RPA@r2SCAN predicts that AuCNS (R3m) has a formation enthalpy of 0.5 eV/atom.

rVV10 gives Ga2InTeSSe (Cm) a formation enthalpy of -0.5 eV/atom.

SevenNet-0 (machine-learned potential) gives Cu2PtTi (Cmcm) an incompressibility of 134 GPa.

LDA predicts that ordered K2NaAs0.5Sb0.5 (P-6m2) has a volume per atom of 32 Å³/atom.